Calculated properties

Formula, Symmetry, Case, Functional, Remark, Result
indium gallium aluminum arsenide (In₃GaAl₃As₇), "Imm2, No. 44", "neutral missing Al atom (site 3 of 3), 28-atom host supercell, chemical potentials taken from the elemental phases", r2SCAN, doubtful: it includes the strain energy of another functional's geometry, E_form 4.30 eV
Ag₆Cu intermetallic, "I4/mmm, No. 139", "Au on the Ag site (site 1 of 3), substitution level 1/30", SOGGA11, -, substitution energy E_sub -0.17 eV
CsSnGaF6, P1, "neutral F vacancy (site 4 of 6), 27-atom cell", PBEsol, -, mean outward displacement of first-shell atoms from the defect site -0.105 Å; max. displacement of host atoms 0.666 Å
indium gallium sulfide (InGaS₂), "C2/c, No. 15", "(001) surface, thickness t = 11.9 Å", HISS, -, ionization potential (IP) 5.52 eV